Calculated properties

With r2SCAN+rVV10, we obtain for Co2NbMoS6 (C2/m, No. 12) (remark: the magnetic order is undecided) a maximum on-site magnetic moment of 1.96 μ_B, a volume magnetization μ0M of 0.03 T, a magnitude of the spin polarization at the Fermi level of 73 % and an energy change from FM to the most stable non-FM ordering of -19 meV per magnetic atom.
Calculations on NiFeHfO5 (Cc, No. 9) with r2SCAN+U yield a maximum on-site magnetic moment of 3.41 μ_B, a volume magnetization μ0M of 0.00 T and an energy change from FM to the most stable non-FM ordering of -28 meV per magnetic atom.